First-principles data

Task: estimate the DFT-LDA result for Nb₄Rh [R3̄m, no. 166] (remark: doubtful: it includes the strain energy of another functional's geometry).
Answer: formation energy -0.14 eV/atom

Task: estimate the GGA-PBEsol result for carbon on the boron site (CB) in YIr₄B₄ [P4₂/n, no. 86] (substitution level 1/16).
Answer: substitution energy 2.20 eV

Q: What does WC give for V₄SiSb₂(1 0 1) surface [I4/mcm, no. 140] (d_slab = 8.4 Å)?
A: The density of states within about 0.2 eV of the Fermi level is 0.882 states/eV per atom.

Q: What does r2SCAN+rVV10 give for calcium nitride(1 0 0) surface [C2/m, no. 12] (d_slab = 12.1 Å)?
A: The surface energy is 1.06 J/m2.